Calculated properties

Pd-Sn compound Pd7Sn (Fm-3m, #225), Pb substituting for Sn (PbSn), 1 in 4; OFR2; average DOS within approximately ±0.4 eV of the Fermi level 1.113 states/eV per atom
strontium palladium tin arsenide Sr2Pd4Sn3As (P-4m2, #115); optPBE-vdW; average DOS within approximately ±0.4 eV of the Fermi level 0.516 states/eV per atom
K3Na2I5 (Immm), (010) surface, 13.7 Å film; HSE06; specific surface energy 0.1 J/m2
Hf-Ir-Al compound Hf2IrAl3 (P6_3/mmc, #194), (10-10) surface plane, 4.5 Å film; r2SCAN; specific surface energy 1.9 J/m2
Mg2La3Au3Sn (Amm2), (010) surface, 13.1 Å film; r2SCAN; mean distance to the closest neighbouring atom 2.955 Å; slab thickness between the outermost nuclei 11.48 Å; minimum nearest-neighbour distance 2.798 Å
ordered LaAs0.5Sb0.5 (P6_3/mmc, #194), (11-20) surface plane, 11.0 Å film; r2SCAN; ionisation energy 3.5 eV
Fe-Pt-Ni compound FePt4Ni4 (I4/mmm, #139), (100) surface plane, 7.8 Å film; WC; electron work function 4.7 eV
LuVO3 (Pnma), (100) surface, 11.1 Å film; HSE06; calculated electronic band gap 2.5 eV
BaPdI4O12 (P1, #1), F substituting for O (FO) (site 4 of 12), 4.17% F; HSE06; lattice parameter along the a axis 5.972 Å; b 7.423 Å; lattice constant c 8.190 Å; average distance from the dopant site to its nearest neighbor 2.424 Å; change in average atomic volume 1.004 %
ordered Mg0.5Cd0.5S (Cm, #8), (010) surface plane, 6.1 Å film; HSE06; electron affinity 3.3 eV
Cd6HgS5Se2 (R3m, #160), neutral Cd vacancy defect (VCd) (site 6 of 6), 42-atom cell, from the pure elements; PBEsol; formation energy 3.9 eV
cesium mercury phosphide Cs4HgP2 (R-3m, #166), (11-20) surface plane, 9.2 Å film; HSE06; ionisation energy 2.6 eV
ordered W0.5Mo0.5Ge2, (110) film, about 9 Å thick, with V for the outermost Mo; r2SCAN (remark: doubtful); electron work function 4.3 eV
Ta5Mo4Pt (P4/mmm), (101) surface, 9.5 Å film; PBEsol; average DOS within approximately ±0.2 eV of the Fermi level 0.895 states/eV per atom
TiCoAl (P-62m), (10-10) surface, 13.9 Å film; r2SCAN; specific surface energy 2.2 J/m2
In4AlAs2Sb3 (Imm2), (100) surface, 8.9 Å film; EV93; electron affinity 3.4 eV
ordered Ga0.6Al0.4As (I-4m2, #119), (100) surface plane, 4.0 Å film; LDA; electron affinity 3.8 eV
rubidium strontium tantalum oxide RbSr2TaO5 (Immm, #71), (010) surface plane, 6.2 Å film; HSE03+SOC; ionisation energy 5.4 eV
Nb4AlGeC2 (P-6m2, #187), (11-20) surface plane, 6.3 Å film; r2SCAN+D3(BJ)-ATM (remark: doubtful); average DOS within approximately ±0.2 eV of the Fermi level 0.499 states/eV per atom
Al6Ge5 (R-3c), Cl substituting for Al, 1 in 24; r2SCAN+rVV10; energy of substitution 0.2 eV
lanthanum tin phosphide La8Sn5P (I-4, #82); r2SCAN; lattice parameter along the a axis 9.690 Å; lattice constant c 9.766 Å
scandium gallium aluminum nitride ScGa4AlN6 (P3m1, #156), neutral Sc-on-Ga antisite defect (ScGa) (site 1 of 4), 36-atom cell, from the pure elements; r2SCAN; formation energy -2.1 eV
SrAlSiH (P3m1, #156), (11-20) surface plane, 16.8 Å film; MACE-MPA-0 (machine-learned potential); specific surface energy 0.9 J/m2
AuAg2S2 (I4/mmm), (101) surface, 10.8 Å film; SCAN+rVV10; average DOS within approximately ±0.2 eV of the Fermi level 0.280 states/eV per atom